First-principles data

tetragonal rutile SnO2, N_O center / r²SCAN (remark: this charge state isn't settled) / distance from the N atom to its nearest neighbour, Sn (charge +1) 2.10 Å / displacement of the N atom from the lattice site (charge +1) 0.02 Å
LaBi (Fm-3m, cubic), geometry optimized at the r²SCAN level / r2SCAN + Boltzmann transport with a constant mean free path (remark: this method missed its lab check; without dispersion, so weakly bound layers or chains may lie too far apart; its Fermi surface is small, so slight doping could change this greatly; the mean Hall coefficient's sign depends on the scattering that is assumed; the bands' parts of the mean Hall coefficient nearly cancel, so unequal scattering could change even its sign) / ordinary weak-field Hall coefficient at 295 K (negative if electron-like) -81.2 ×10⁻¹⁰ m³/C
Σ3 (111)[1-10] symmetric tilt CSL boundary in CsCl-type RhAl with Rh substituted by S, 1 solute atom per 0.61 nm² / r²SCAN (remark: not checked against measurements; the solute relaxes over 1 Å off that site) / segregation energy from a substitutional site in bulk RhAl (negative if bound) (most stable site) -1.87 eV
bare (111) face of copper, reaction iPrOH → OiPr* + H* (by O-H scission; iPrOH = isopropanol), slab cell with a surface area of 0.88 nm² / r2SCAN+rVV10 / Bader charge of the reacting O atom at the transition state -1.08 e / Bader charge of the reacting H atom at the transition state 0.11 e
amorphous InGaZnO4, O atom (bonded to 1 In, 1 Ga and 2 Zn at 1.91 to 2.26 Å), defect-free, quenched sample 2 / HSE06 on r2SCAN geometries (remark: such values missed their lab check; a learned potential made the glass) / quadrupole coupling C_Q of ¹⁷O -2.49 MHz
Pca21-phase ZrO2 doped with 3.12% Y and 3.12% Ga (cation-site basis) and containing 1.56% compensating O vacancies (O-site basis), zero external stress, one special quasi-random Zr30YGaO63 cell, domain-wall-free switching with interchange of the spacer and polar layers / r2SCAN+rVV10 / volume per cation site (at the transition state) 34.05 Å³ / theoretical band gap (at the transition state) 4.15 eV
two-atom system of uncharged Fe and W in free space, lowest-lying state found, measured from the free-atom dissociation limit / scalar-relativistic Hartree-Fock (remark: not checked against measurements; lacks spin-orbit coupling, which matters here) / interaction energy (1.6 Å apart) 11.54 eV / interaction energy (1.8 Å apart) 6.047 eV / interaction energy (2 Å apart) 3.073 eV
non-crystalline Al2O3 with 7.2 surface OH groups per square nanometer, reaction O-H* + MoCl5 → O-MoCl4* + HCl at a full inhibitor layer of pyrrole (bound by pyrrole + OH* → C4H4N* + H2O; 2.7 per nm²), less one molecule per cell,, 1.11 nm² slab cell, gas phase at 10 Pa / transition-state theory on HSE06-D3(BJ)//r2SCAN+rVV10 (remark: not checked against measurements; an unconfirmed saddle; its electronic state is in doubt; one patch of a glass that a learned potential made; the separated products may be too high; the slab has a lower form; with estimated vibrations) / log10 of the net rate per site in s⁻¹, ignoring competing reactions (250 °C) 4.1 / log10 of the net rate per site in s⁻¹, ignoring competing reactions (400 °C) 4.1 / log10 of the net rate per site in s⁻¹, ignoring competing reactions (550 °C) 4.0
tetragonal ZrO2, Zn_Zr center / HSE06 (remark: this charge state isn't settled) / distance from the Zn atom to its nearest neighbour, O (charge +4) 1.92 Å / displacement of the Zn atom from the lattice site (charge +4) 0.75 Å / distance from the Zn atom to its nearest neighbour, O (charge 0) 1.96 Å / displacement of the Zn atom from the lattice site (charge 0) 0.34 Å / distance from the Zn atom to its nearest neighbour, O (charge -2) 2.03 Å / displacement of the Zn atom from the lattice site (charge -2) 0.01 Å
SiF2Br + I⁺ + 2e⁻ channel in the electron ionization of gas-phase SiF2BrI / ωB97M-V//ωB97X-D3(BJ) (remark: not checked against measurements) / thermochemical threshold energy at 0 K 13.55 eV
an O vacancy near the interface of amorphous Al2O3 on bixbyite In2O3(001), 0.1 Å into the amorphous Al2O3 from interface 1, total charge +1, reaction: H in the O vacancy → the vacancy + H on a nearby anion / r2SCAN + transition-state theory with a kT/h prefactor (remark: one path at one site in one model; not checked against measurements) / log10 of the zero-point-corrected forward rate per second (at 125 °C) 1.6 / log10 of the zero-point-corrected forward rate per second (at 400 °C) 6.4 / log10 of the zero-point-corrected reverse rate per second (at 125 °C) 0.9 / log10 of the zero-point-corrected reverse rate per second (at 400 °C) 6.0
h-BN on monolayer WSe2, N atom (bonded to 3 B at 1.44 Å; 1.8 Å into the h-BN from the interface) in a stack / PBEsol ΔSCF on HSE06+D3(BJ) geometries (remark: atoms' shifts narrowly missed their lab check; one small model of the interface) / core-level N 1s binding-energy shift (relative to the mean line inside the h-BN) -0.08 eV / initial-state part of the N 1s shift (relative to the mean line inside the h-BN) 0.02 eV / final-state (screening) part of the N 1s shift (relative to the mean line inside the h-BN) -0.10 eV
wurtzite Zn0.67Mg0.33O with Ca on 4.17% of the cation sites, stress-free, one quasi-random Zn30Mg16Ca2O48 cell / r²SCAN (remark: not checked against measurements) / static permittivity perpendicular to c (at fixed strain) 7.31 / static permittivity along c (at fixed strain) 8.45
C-type Dy2O3, F_O center / r²SCAN (remark: this charge state isn't settled) / distance from the F atom to its nearest neighbour, Dy (charge 0) 2.35 Å / displacement of the F atom from the lattice site (charge 0) 0.04 Å
the reaction cyclo[CH2CH2CH2CH2CH2CH2]* → cyclo[CH2CH2CH2CH2CH2CH]* + H* on Mo(111) / harmonic transition-state theory on RPBE//rev-vdW-DF2 / log10 of the backward rate constant in s⁻¹ (300 °C, per site at unit coverages) 7.0 / log10 of the reaction probability per collision from the gas (300 °C) -11.1
CCHCHCHC* → CHCHC* + CHC* on Ru(10-11) / harmonic transition-state theory on RPBE//rev-vdW-DF2 / log10 of the forward rate constant in s⁻¹ (200 °C) 1.5 / log10 of the forward rate constant in s⁻¹ (300 °C) 3.5 / log10 of the forward rate constant in s⁻¹ (400 °C) 4.9 / log10 of the backward rate constant in s⁻¹ (300 °C, per site at unit coverages) 3.2
loss of Cl⁺ from gas-phase TaCl5(CO)⁺ leaving neutral TaCl4(CO) / ωB97M-V//ωB97X-D3(BJ) (remark: not checked against measurements) / dissociation energy at 0 K 6.33 eV
amorphous Ga-Zn-O with Ga:Zn = 5:1, Zn atom (bonded to 4 O; to 5 O without the defect; 2.63 Å from the defect) at an O vacancy (charge 0; the missing O was bonded to 2 Ga and 2 Zn; nearest metals Ga at 1.5 Å, Ga at 1.7 Å, Zn at 2.5 Å, Zn at 2.6 Å and Ga at 3.3 Å) / r²SCAN (remark: such values missed their lab check; a learned potential made the glass) / quadrupole coupling C_Q of ⁶⁷Zn 19.2 MHz / field-gradient asymmetry η 0.84
Al2O3 on Al0.25Ga0.75N(0001), Al atom (bonded to 4 O at 1.78 to 1.88 Å; 2.0 Å from the defect's centre; 4.9 Å into the amorphous Al2O3 from the interface at the Ga face (0001) of Al0.25Ga0.75N) at an O vacancy (charge 0; 3.9 Å into the amorphous Al2O3 from the interface at the N face (000-1) of Al0.25Ga0.75N) in a stack / r2SCAN ΔSCF on HSE06 geometries (remark: atoms' shifts narrowly missed their lab check; one small model of the interface; the glass has partly ordered; the frozen core made Al's shifts 12% off in test molecules; includes this model's interface dipole) / core-level Al 2p binding-energy shift (relative to the mean line inside the Al0.25Ga0.75N without the defect) 0.63 eV
TiAl3 (I4/mmm, tetragonal), W solute, Δμ_i ≤ 0 and vacancy E_f ≥ 0 as the only bounds on the rich limits, no limits from other compounds / optB86b-vdW on r2SCAN geometries (remark: the same calculation in r2SCAN missed its lab check; this route is in doubt) / equilibrium activation energy of diffusion by Al vacancies, from its most stable site (Ti-rich) 2.68 eV / equilibrium activation energy of diffusion by Al vacancies, from its most stable site (Al-rich) 5.34 eV
an extra Ag atom in hydrogenated amorphous silicon, with 10% H, Fermi level at mid-gap / r2SCAN+rVV10 on r2SCAN geometries (remark: not checked against measurements; a learned potential made the glass; no lower charge was tried) / most stable charge state -1 e
the reaction Co(CO)2* → Co(CO)* + CO* on Co/Si-terminated CoSi(100) precovered with 8.5 SiCl per nm², 1.17 nm² cell / harmonic transition-state theory on rev-vdW-DF2 (remark: this method missed its lab check on clean surfaces' barriers; the layer rearranges into a higher form than its reference, and a lower one may exist; the search may have missed a lower arrangement of the layer; only an estimate, as no saddle converged) / log10 of the forward rate constant in s⁻¹ (200 °C) 10.5 / log10 of the forward rate constant in s⁻¹ (300 °C) 11.0 / log10 of the forward rate constant in s⁻¹ (400 °C) 11.3 / log10 of the backward rate constant in s⁻¹ (300 °C, per site at unit coverages) 1.7
the gas-phase dissociative ionization e⁻ + AlMe(SH) → Al(SH) + CH3⁺ + 2 e⁻ / PBE0-D3(BJ)//ωB97X-D3(BJ) (remark: not checked against measurements) / thermochemical threshold energy at 0 K 11.81 eV
zinc-blende GeSi (F-43m), Re on Ge's site / r2SCAN with HSE06 band edges + a hydrogenic model with r2SCAN's band mass (remark: spin-orbit coupling matters here, and is left out; less sure for a partly filled d or f shell) / transition level above valence band (0/-1) 0.03 eV / transition level below conduction band (0/-1) 1.06 eV